[Co(NO3)(OH)(H2O)4]+ in water, octahedral, singlet, ligand bound by 1 O; ligand, in any protonation state: nitrate by B3LYP-D4/C-PCM with no outer waters (remark: a closed shell was kept, though an open one is lower) → bond distance R(Co–O) to the ligand 1.921 angstrom, Co–OH bond length 1.838 angstrom, shortest Co–OH2 bond length 1.924 angstrom, longest Co–OH2 bond length 1.973 angstrom